Within r2SCAN+rVV10, a neutral Cd atom on Ga's site in clean GaAs(001)-c(4×4)β (1.28 nm² cell) (remark: this method missed its lab check; may include the trapping of the dopant's carrier) is found to have a segregation energy from the ninth atomic layer to the third atomic layer (negative if favourable) of -0.46 eV, a segregation energy from the ninth atomic layer to the fifth atomic layer (negative if favourable) of -0.08 eV and a segregation energy from the ninth atomic layer to the seventh atomic layer (negative if favourable) of -0.05 eV.

A neutral Zn atom on Al's site in bare c(4×4)β-reconstructed AlAs(001) surface (slab model with a 1.28 nm² lateral cell) was studied in r2SCAN+rVV10 (remark: this method missed its lab check; a carrier lies partly on the slab's underside; may include the trapping of the dopant's carrier), where its segregation energy from the ninth atomic layer to the third atomic layer (negative if favourable) equals -0.47 eV, its segregation energy from the ninth atomic layer to the fifth atomic layer (negative if favourable) equals -0.12 eV and its segregation energy from the ninth atomic layer to the seventh atomic layer (negative if favourable) equals 0.00 eV.